DFT results

- YNi2 (Fd-3m): PBEsol+DMFT at 600 K with a fixed double counting, paramagnetic gap in the paramagnetic DMFT spectral function 0.0 eV, correlation-induced mass enhancement calculated with DMFT 1.22, DMFT Sommerfeld coefficient C_el/T per formula unit 3.1 mJ/(mol K²), maximum DMFT instantaneous local moment √⟨m_z²⟩ 1.02 μB, max. long-lived local moment m_z (DMFT, PM phase) 0.00 μB
- Cr₂B₃ (Cmcm), u: 3.9, double counting: fixed, bands: pbesol, kelvin: 600: PBEsol+DMFT at 600 K with U = 3.9 eV and a fixed double counting, paramagnetic gap in the paramagnetic DMFT spectral function 0.0 eV, correlation-induced mass enhancement calculated with DMFT 1.44, DMFT Sommerfeld coefficient C_el/T per formula unit 13.9 mJ/(mol K²), max. long-lived local moment m_z (DMFT, PM phase) 0.54 μB, maximum DMFT instantaneous local moment √⟨m_z²⟩ 1.97 μB
- Ru₃Ta (P6̄m2): r²SCAN+DMFT at 600 K with a fixed double counting, paramagnetic gap in the paramagnetic DMFT spectral function 0.0 eV, correlation-induced mass enhancement calculated with DMFT 1.13, instantaneous local moment (DFT+DMFT) 1.556 μB, DMFT local moment m_loc on long timescales 0.09 μB
- Co₃Y₂P₄ (Cmce), j: 0.4, double counting: fixed, bands: r2scan, kelvin: 600: r²SCAN+DMFT at 600 K with J = 0.4 eV and a fixed double counting, paramagnetic gap in the paramagnetic DMFT spectral function 0.0 eV, correlation-induced mass enhancement calculated with DMFT 1.49, DMFT Sommerfeld coefficient C_el/T per formula unit 18.9 mJ/(mol K²), max. long-lived local moment m_z (DMFT, PM phase) 0.37 μB, maximum DMFT instantaneous local moment √⟨m_z²⟩ 1.31 μB